First-principles data

crystal  system  method  remark  increase in Gibbs energy at 25 °C across the pair of points setting the barrier in ωB97M-V [kJ mol⁻¹]
Ge-Ge bond cleavage by HF in the germanium cluster model Ge(GeH3)(OH)2-GeH3 in water  4 additional explicit H₂O, etchant at 1 mol L⁻¹, associative reaction path  B3LYP-D4/C-PCM  this method missed its lab check; ωB97M-V's barriers for Ge and SiGe are far above those from measured etch rates  140.3